[r2SCAN meta-GGA] SnTaNbS4O2 (space group Cm) (remark: doubtful: the cell and its end members may not have kept one structure): energy of mixing from SnTaNbO6 and SnTaNbS6 in the Cm structure = -53.18 meV/atom
[DFT (PBEsol)] SnTaNbSO5 (space group Cm) (remark: doubtful: the cell and its end members may not have kept one structure): energy of mixing from SnTaNbO6 and SnTaNbS6 in the Cm structure = 21.20 meV/atom